Computed values

OH-terminated amorphous Al$_{2}$O$_{3}$ (7.2 OH nm⁻²), surface Al atom (bonded to 4 O; 3.1 Å below the adsorbate-free surface's top heavy atom) beside reacted Mo(NMe2)4 (turned into C8H25MoN4 (with H from the slab, on O)), coverage 0.90 per nm²
functional: PBEsol ΔSCF on r2SCAN+rVV10 geometries
remark: its lab check passed, but had no case like this; one small patch, and a learned potential made the glass; the surface is metastable, as it has a lower form; other products may be lower
ΔBE(Al 2p3/2) vs. the substrate peak: 0.27 eV

pristine AlN(10-10), Al atom (in C2H6Al; bonded to 2 C, and to 2 N of the surface) of reacted AlMe3 (split into C2H6Al (on Al and N) and CH3 (on Al)), coverage 1.08 per nm²
functional: PBEsol ΔSCF on r2SCAN+rVV10 geometries
remark: not checked against measurements; other products may be lower
Al 2p3/2 BE shift from Al bound to 3 C in gas-phase TMA: -0.85 eV

pristine RuAl(110), surface Al atom (bonded to 6 Ru and Al, and to O of the adsorbate; 0.1 Å above the adsorbate-free surface's top heavy atom) beside reacted NO (split into N (on Al and Ru) and O (on Al and Ru)), coverage 1.00 per nm²
functional: RPBE ΔSCF on r2SCAN+rVV10 geometries
remark: its lab check passed, but had no case like this; other products may be lower
ΔBE(Al 2p3/2) vs. the substrate peak: 0.46 eV

(101) surface of α-cristobalite SiO$_{2}$ with a single-silanol density of 4.9 nm⁻², Al atom (in CH4AlO; bonded to O and C, and to 2 O of the surface) of the adsorbed product of the step O-AlMe2* + H2O → O-AlMe(OH)* + CH4 (earlier: AlMe3 monomer binds at O-H and loses Me as CH4), coverage 0.61 per nm²
functional: r2SCAN ΔSCF on r2SCAN+rVV10 geometries
remark: not checked against measurements; the product may have lower forms
Al 2p3/2 BE shift from Al bound to 3 C in gas-phase TMA: 0.32 eV
initial-state part of the Al 2p3/2 shift (relative to Al bonded to 3 C in gaseous AlMe3): 0.78 eV
final-state (screening) part of the Al 2p3/2 shift (relative to Al bonded to 3 C in gaseous AlMe3): -0.46 eV

adsorbate-free Cu(111), Al atom (in C3H11AlN; bonded to 2 H and N, and to 3 Cu of the surface) of reacted AlH3(NMe3) (split into C3H11AlN (on Cu) and H (on Cu)), coverage 1.14 per nm²
functional: PBEsol ΔSCF on r2SCAN+rVV10 geometries
remark: not checked against measurements; other products may be lower
core-level Al 2p3/2 binding-energy shift (relative to Al bonded to 3 H and N in gaseous AlH3(NMe3), after adding the adsorbate-free surface's work function): -0.56 eV

pristine NiAl(110), surface Al atom (bonded to 6 Ni and 4 Al, and to Cl of the adsorbate; 0.1 Å above the adsorbate-free surface's top heavy atom; one of 2 alike) beside intact adsorbed BCl3, coverage 1.08 per nm²
functional: r2SCAN ΔSCF on r2SCAN+rVV10 geometries
remark: its lab check passed, but had no case like this
ΔBE(Al 2p3/2) vs. the substrate peak: 0.48 eV
Al 2p3/2 core-level shift excluding final-state screening, relative to the same line of the substrate: 0.60 eV
Al 2p3/2 XPS shift due to final-state effects, measured from the substrate's own peak: -0.12 eV

Si(100)-(2×1) with two Cl atoms per dimer, one at each end, Al atom (in CH3AlCl; bonded to C and Cl, and to Cl of the surface) of reacted AlMe2Cl (split into CH3AlCl2 (with Cl from the slab, with no bond to the surface) and CH3 (on Si)), coverage 0.85 per nm²
functional: PBEsol ΔSCF on r2SCAN+rVV10 geometries
remark: not checked against measurements; other products may be lower
Al 2p3/2 binding energy shift relative to Al bonded to 2 C and Cl in gas-phase AlMe2Cl: -0.29 eV

Si0.5Ge0.5(100)-(2×1), with one H on each dimer atom, Al atom (bonded to H and 3 Cl) of intact adsorbed AlCl3, coverage 0.82 per nm²
functional: HSE06 ΔSCF on r2SCAN+rVV10 geometries
remark: not checked against measurements; one random arrangement of the alloy
XPS chemical shift of Al 2p3/2 vs. Al bonded to 3 Cl in AlCl$_{3}$(g): -3.01 eV

adsorbate-free Mo(110), Al atom (in C2H6Al; bonded to 2 C, and to 3 Mo of the surface) of reacted AlMe2Cl (split into C2H6Al (on Mo) and Cl (on Mo)), coverage 0.89 per nm²
functional: RPBE ΔSCF on r2SCAN+rVV10 geometries
remark: not checked against measurements; other products may be lower
Al 2p3/2 binding energy shift relative to Al bonded to 2 C and Cl in gas-phase AlMe2Cl, with the work function of the adsorbate-free surface added: -3.64 eV

Ru(0001)-p(2×2)-O (θ = 1/4, hcp sites), Al atom (bonded to O and 2 C, and to O of the surface) of intact adsorbed AlMe2(OiPr), coverage 0.99 per nm²
functional: r2SCAN ΔSCF on r2SCAN+rVV10 geometries
remark: not checked against measurements
core-level Al 2p3/2 binding-energy shift (relative to Al bonded to O and 2 C in gaseous AlMe2(OiPr), after adding the adsorbate-free surface's work function): -1.64 eV
initial-state part of the Al 2p3/2 shift (relative to Al bonded to O and 2 C in gaseous AlMe2(OiPr), after adding the adsorbate-free surface's work function): 0.35 eV
final-state (screening) part of the Al 2p3/2 shift (relative to Al bonded to O and 2 C in gaseous AlMe2(OiPr), after adding the adsorbate-free surface's work function): -1.99 eV